Calculated properties

reaction of adsorbed MoH with adsorbed H to give adsorbed Mo and adsorbed H2 on the Si-terminated (112) surface of tetragonal MoSi2 | r2SCAN+rVV10//rev-vdW-DF2 (remark: this method puts whole depositions too far uphill) | ΔE of reaction with adsorbates at infinite separation 1.12 eV
reaction Ta(N(CH3)2)5* → Ta(CH3NCH2)(N(CH3)2)4* + H* on N-terminated ε-TaN(10-11) | harmonic transition-state theory on rev-vdW-DF2 (remark: this method missed its lab check on barriers) | log10 of the forward rate constant in s⁻¹ at 200 °C 10.8 | log10 of the forward rate constant in s⁻¹ at 300 °C 11.1 | log10 of the forward rate constant in s⁻¹ at 400 °C 11.4 | log10 of the reverse reaction rate per site in s⁻¹ at unit coverages and 300 °C -2.1 | log10 of the reactive sticking coefficient at 300 °C 0.0